Computed values

Formula  Symmetry  Method  CIE L*  CIELAB a* (+ red, − green)  b* coordinate in CIELAB colour space  Colour coordinate C* (CIELAB)
CaSc2Pd9  R-3m  r2SCAN  80  2  3  4
Ag₆TeS₂  C2/m, No. 12  r2SCAN+rVV10  64  1  4  4
costibite CoSbS  -  r2SCAN  75  0.00  3  3
BaMgPt  P4/nmm, No. 129  r2SCAN  75  7  7  10
Y₅ZrPt₆  Immm, No. 71  r2SCAN  75  -2  15  15
YO  R3̄m, No. 166  r2SCAN  73  -6  -2  6
Ti₄FeCo  P4/mmm, No. 123  r2SCAN  79  -1  3  3
SrAg6Al4  P-6m2  r2SCAN  85  4  2  4
Hf₂NbMn  P4/mmm, No. 123  r2SCAN  77  5  7  8
Zr₄ZnIn  C2/m, No. 12  r2SCAN  76  3  -4  5
Ba₂PdPt₄Ga₃  P4̄m2, No. 115  r2SCAN  76  4  1  5
Sr₃Fe₂GeO₉  P3̄m1, No. 164  r2SCAN+U  47  9  -16  18
La₃Ni₄Zn₂  C2/m, No. 12  r2SCAN  79  0.00  0.00  1
Sr₃Ag₄Ge₂  C2/m, No. 12  r2SCAN  83  -2  9  10
CaLa₂Pt  R3m, No. 160  r2SCAN  79  -1  7  7
Sr₂Au₂Sb  Immm, No. 71  r2SCAN+rVV10  76  -6  -2  7